tetragonal copper bismuth oxide [I4/mmm]
functional: r2SCAN+U
sizes of spin moments (with spin-orbit coupling, Cu): 0.57 μB

CsIrPoO6 [Imma]
functional: r2SCAN meta-GGA
sizes of spin moments (with spin-orbit coupling, Ir): 0.57 μB